Task: estimate the HSE06 on r2SCAN geometries result for an O atom (bonded to 2 In and 1 Zn at 1.93 to 2.05 Å) in a-InGaZnO4 (cooling rate 270 K/ps) (no defects, quench #8) (remark: such values missed their lab check; a learned potential made the glass).
Answer: ¹⁷O quadrupolar coupling constant C_Q 4.58 MHz